Simulation summary

an O vacancy near the interface of amorphous HfO2 on amorphous SiO2 (model 2), 0.3 Å into the amorphous HfO2 from interface 1
functional: r²SCAN
remark: one site in one model; a lower structure may be missing; the same calculation in HSE06 missed its lab check
transition level above valence band of amorphous HfO2 (+2/0): 2.68 eV